Computed values

DFT (r2SCAN) gives AsVO4 (I4_1/amd) a mass per unit volume of 4.407 g/cm³, an average nearest-neighbor distance ⟨d_NN⟩ of 1.782 Å, a unit-cell parameter a of 6.748 Å, a lattice constant c of 6.283 Å and an average As-site bond length (8 nearest neighbors) of 2.272 Å.

DFT (r2SCAN) predicts that Cd3S2Te (P6_3mc) has a mass per unit volume of 5.150 g/cm³, an average nearest-neighbor distance ⟨d_NN⟩ of 2.588 Å, a unit-cell parameter a of 4.310 Å, a lattice constant c of 21.21 Å and an average Cd-site bond length (4 nearest neighbors) of 2.649 Å.

hybrid DFT (HSE06) gives Pb5ZnS6 (P-3m1) a mass per unit volume of 7.251 g/cm³, an average nearest-neighbor distance ⟨d_NN⟩ of 2.891 Å, a unit-cell parameter a of 4.106 Å, a lattice constant c of 20.29 Å and an average Zn-site bond length (6 nearest neighbors) of 2.694 Å.

DFT (r2SCAN) predicts that YLi2NaP2 (P-3m1) has a mass per unit volume of 2.947 g/cm³, an average nearest-neighbor distance ⟨d_NN⟩ of 2.597 Å, a unit-cell parameter a of 4.181 Å, a lattice constant c of 6.985 Å and an average Y-site bond length (6 nearest neighbors) of 2.929 Å.

DFT (r2SCAN) predicts that ordered Ga1.5Al1.5PBi2 (P3m1) has a mass per unit volume of 5.894 g/cm³, an average nearest-neighbor distance ⟨d_NN⟩ of 2.556 Å, a unit-cell parameter a of 4.267 Å, a lattice constant c of 21.23 Å and an average Bi-site bond length (4 nearest neighbors) of 2.695 Å.

DFT (PBEsol) predicts that PbAgSb (F-43m) has a mass per unit volume of 9.095 g/cm³, an average nearest-neighbor distance ⟨d_NN⟩ of 2.959 Å, a unit-cell parameter a of 6.833 Å and an average Pb-site bond length (4 nearest neighbors) of 2.959 Å.

DFT (PBEsol) predicts that Ag2BaSb4 (Fddd) has a mass per unit volume of 6.792 g/cm³, an average nearest-neighbor distance ⟨d_NN⟩ of 2.809 Å, a lattice constant c of 23.75 Å and an average Sb-site bond length (3 nearest neighbors) of 2.819 Å.

DFT (r2SCAN) predicts that TiNbHf2N4 (Pmm2) has a mass per unit volume of 10.51 g/cm³, an average nearest-neighbor distance ⟨d_NN⟩ of 2.184 Å, a unit-cell parameter a of 3.138 Å, a b-axis lattice constant of 4.430 Å, a lattice constant c of 6.294 Å and an average Nb-site bond length (6 nearest neighbors) of 2.237 Å.

In experiments on Li3PO4 (orthorhombic), the density is 2.46 g/cm³ (298 K). DFT (r2SCAN) gives lithium phosphate (I-42m) a mass per unit volume of 2.515 g/cm³, an average nearest-neighbor distance ⟨d_NN⟩ of 1.700 Å, a unit-cell parameter a of 4.321 Å, a lattice constant c of 8.191 Å and an average P-site bond length (4 nearest neighbors) of 1.547 Å.

DFT (PBEsol) gives Ba2TlRbCl6 (R3) a mass per unit volume of 3.496 g/cm³, an average nearest-neighbor distance ⟨d_NN⟩ of 3.050 Å, a unit-cell parameter a of 7.954 Å, a lattice constant c of 20.21 Å and an average Ba-site bond length (6 nearest neighbors) of 3.031 Å.

DFT (r2SCAN) gives InLaSi2 (P-3m1) a mass per unit volume of 5.411 g/cm³, an average nearest-neighbor distance ⟨d_NN⟩ of 2.728 Å, a unit-cell parameter a of 4.317 Å, a lattice constant c of 11.79 Å and an average In-site bond length (4 nearest neighbors) of 2.695 Å.

DFT (r2SCAN) predicts that germanium diarsenide (Pa-3) has a mass per unit volume of 5.938 g/cm³, an average nearest-neighbor distance ⟨d_NN⟩ of 2.469 Å, a unit-cell parameter a of 6.290 Å and an average Ge-site bond length (6 nearest neighbors) of 2.643 Å.

When Ca3N2 (α, Ia-3) is measured, the density is 2.67 g/cm³ (X-ray). DFT (PBEsol) predicts that Ca3N2 (P-3m1) has a mass per unit volume of 2.921 g/cm³, an average nearest-neighbor distance ⟨d_NN⟩ of 2.396 Å, a unit-cell parameter a of 3.835 Å, a lattice constant c of 6.618 Å and an average N-site bond length (8 nearest neighbors) of 2.710 Å.

hybrid DFT (HSE06) gives ordered In0.5Al0.5Sb0.25As0.75 (P-4m2) a mass per unit volume of 4.847 g/cm³, an average nearest-neighbor distance ⟨d_NN⟩ of 2.568 Å, a unit-cell parameter a of 4.242 Å, a lattice constant c of 11.99 Å and an average Sb-site bond length (4 nearest neighbors) of 2.761 Å.

DFT (r2SCAN) predicts that GaTa3 (Pm-3n) has a mass per unit volume of 14.76 g/cm³, an average nearest-neighbor distance ⟨d_NN⟩ of 2.659 Å, a unit-cell parameter a of 5.166 Å and an average Ta-site bond length (14 nearest neighbors) of 3.002 Å.

DFT (r2SCAN) predicts that TlNaTe2 (R-3m) has a mass per unit volume of 6.325 g/cm³, an average nearest-neighbor distance ⟨d_NN⟩ of 3.129 Å, a unit-cell parameter a of 4.368 Å, a lattice constant c of 23.00 Å and an average Te-site bond length (6 nearest neighbors) of 3.169 Å.

DFT (r2SCAN) predicts that AgPt5 (Cmmm) has a mass per unit volume of 19.33 g/cm³, an average nearest-neighbor distance ⟨d_NN⟩ of 2.774 Å, a unit-cell parameter a of 3.978 Å, a b-axis lattice constant of 11.95 Å, a lattice constant c of 3.916 Å and an average Ag-site bond length (12 nearest neighbors) of 2.803 Å.

DFT (r2SCAN) gives BaCaF4 (Cmcm) a mass per unit volume of 3.760 g/cm³, an average nearest-neighbor distance ⟨d_NN⟩ of 2.299 Å, a unit-cell parameter a of 4.410 Å, a b-axis lattice constant of 16.85 Å, a lattice constant c of 6.025 Å and an average Ca-site bond length (6 nearest neighbors) of 2.233 Å.

Measurements on CuAlS2 (I-42d) find a density of 3.45 g/cm³. DFT (r2SCAN) predicts that copper aluminum disulfide (P4_2/m) has a mass per unit volume of 2.700 g/cm³, an average nearest-neighbor distance ⟨d_NN⟩ of 2.179 Å, a unit-cell parameter a of 5.670 Å, a lattice constant c of 5.917 Å and an average distance from S to its 3 nearest neighbors of 2.236 Å.

DFT (r2SCAN) predicts that W4TiTa3 (Cmmm) has a mass per unit volume of 16.59 g/cm³, an average nearest-neighbor distance ⟨d_NN⟩ of 2.778 Å, a unit-cell parameter a of 6.421 Å, a b-axis lattice constant of 9.096 Å, a lattice constant c of 4.545 Å and an average Ti-site bond length (8 nearest neighbors) of 2.783 Å.

DFT (r2SCAN) predicts that PdV3Ti2 (R-3m) has a mass per unit volume of 6.587 g/cm³, an average nearest-neighbor distance ⟨d_NN⟩ of 2.613 Å, a unit-cell parameter a of 4.902 Å, a lattice constant c of 12.90 Å and an average Pd-site bond length (6 nearest neighbors) of 2.574 Å.

DFT (r2SCAN) predicts that TiRu2Sb (P4/mmm) has a mass per unit volume of 9.964 g/cm³, an average nearest-neighbor distance ⟨d_NN⟩ of 2.729 Å, a unit-cell parameter a of 4.266 Å, a lattice constant c of 3.404 Å and an average Ti-site bond length (14 nearest neighbors) of 2.908 Å.

In the lab, La2Se3 (I-43d) shows a density of 6.32 g/cm³. DFT (PBEsol) predicts that lanthanum(III) selenide (P2_1/m) has a mass per unit volume of 5.422 g/cm³, an average nearest-neighbor distance ⟨d_NN⟩ of 2.963 Å, a unit-cell parameter a of 8.002 Å, a b-axis lattice constant of 4.424 Å, a lattice constant c of 8.948 Å and an interaxial angle β in the conventional cell of 95.63 degrees.

DFT (r2SCAN) gives gallium niobate (Pnc2) a mass per unit volume of 5.895 g/cm³, an average nearest-neighbor distance ⟨d_NN⟩ of 1.914 Å, a unit-cell parameter a of 4.912 Å, a b-axis lattice constant of 4.658 Å, a lattice constant c of 5.580 Å and a min. NN distance for Ga of 1.933 Å.

DFT (PBEsol) predicts that BiCu2LaO2S2 (P4mm) has a mass per unit volume of 7.436 g/cm³, an average nearest-neighbor distance ⟨d_NN⟩ of 2.329 Å, a unit-cell parameter a of 3.892 Å, a lattice constant c of 8.421 Å and an average S-site bond length (4 nearest neighbors) of 2.374 Å.

In the lab, Ti2N (P42/mnm) shows a density of 4.913 g/cm³ (X-ray density). DFT (r2SCAN) predicts that dititanium nitride (Cmcm) has a mass per unit volume of 4.998 g/cm³, an average nearest-neighbor distance ⟨d_NN⟩ of 2.047 Å, a unit-cell parameter a of 2.956 Å, a b-axis lattice constant of 11.30 Å, a lattice constant c of 4.367 Å and an average N-site bond length (6 nearest neighbors) of 2.097 Å.

DFT (r2SCAN) predicts that Ir3FeRb2As4 (C222) has a mass per unit volume of 8.197 g/cm³, an average nearest-neighbor distance ⟨d_NN⟩ of 2.596 Å, a unit-cell parameter a of 5.644 Å, a b-axis lattice constant of 14.03 Å, a lattice constant c of 5.644 Å and an average distance from Ir to its 4 nearest neighbors of 2.429 Å.

Experiment gives ZrTe2 (P-3m1) a density of 6.38 g/cm³. DFT (r2SCAN) gives ZrTe2 (P21/m) a mass per unit volume of 6.445 g/cm³, an average nearest-neighbor distance ⟨d_NN⟩ of 2.943 Å, a unit-cell parameter a of 5.838 Å, a b-axis lattice constant of 4.229 Å, a lattice constant c of 7.598 Å and an interaxial angle β in the conventional cell of 107.9 degrees.

DFT (PBEsol) predicts that Ba2FeAg (R3m) has a mass per unit volume of 5.012 g/cm³, an average nearest-neighbor distance ⟨d_NN⟩ of 2.978 Å, a unit-cell parameter a of 4.485 Å, a lattice constant c of 25.02 Å and an average Ag-site bond length (3 nearest neighbors) of 2.589 Å.

DFT (r2SCAN) predicts that Na2Te5 (C2/m) has a mass per unit volume of 4.736 g/cm³, an average nearest-neighbor distance ⟨d_NN⟩ of 2.966 Å, a unit-cell parameter a of 9.964 Å, a b-axis lattice constant of 8.788 Å, a lattice constant c of 5.906 Å and an interaxial angle β in the conventional cell of 112.0 degrees.

r2SCAN+D3(BJ) gives InSbSeTe2 (C2/m) a mass per unit volume of 6.226 g/cm³, an average nearest-neighbor distance ⟨d_NN⟩ of 2.842 Å, a unit-cell parameter a of 20.21 Å, a b-axis lattice constant of 4.145 Å, a lattice constant c of 7.315 Å and an interaxial angle β in the conventional cell of 96.39 degrees.

DFT (PBEsol) gives VZn3Cu2 (P4/mmm) a mass per unit volume of 8.256 g/cm³, an average nearest-neighbor distance ⟨d_NN⟩ of 2.577 Å, a unit-cell parameter a of 2.610 Å, a lattice constant c of 11.05 Å and an average Zn-site bond length (12 nearest neighbors) of 2.608 Å.